Calculated properties

We ran r2SCAN+SOC on Pb substituting for Ti in TiRh3 (Pm-3m) (1 in 8) and found that its ΔE_sub is 2.90 eV.

When Zr substituting for Ti in Ti2InN (P63/mmc) (1 in 16) is calculated with DFT (PBEsol), the ΔE_sub is 0.27 eV.